First-principles data

Lu3In5O12 (space group Ia-3d), (100) surface by r2SCAN (remark: may be polar) -> specific surface energy 1.6 J/m2
cubic Os2Mo3C(100) slab (space group P4132) by r2SCAN -> specific surface energy 2.9 J/m2
rhombohedral La2C3N6(01-12) slab (space group R-3c) by r2SCAN -> specific surface energy 0.4 J/m2
inverse Heusler AlCoFe2(331) slab by r2SCAN -> specific surface energy 2.4 J/m2